compound; space group; case; theory; remark; result
Hg2STe; P-4m2; +2% biaxial strain in the (001) plane; CHGNet 0.3.0 (machine-learned potential); -; "energy relative to the unstrained cell 1.034 meV/atom; mean in-plane stress, positive in tension 0.289 GPa"
Co3NiCu2In2; Fmmm; -; PBEsol; doubtful: the cell and its end members may not have kept one structure; energy of mixing from Ni2CuIn and Co2CuIn in the P4/mmm structure 7.042 meV/atom
MgZn3Se2Te2; P3m1; -3.6% biaxial strain in the (0001) plane, other dimensions held; vdW-DF2; -; lowest optical phonon at the zone centre (negative if imaginary) 27.77 cm⁻¹
Ga3AlP3N; Pmm2; -; r2SCAN; -; lowest optical phonon at the zone centre (negative if imaginary) 100.8 cm⁻¹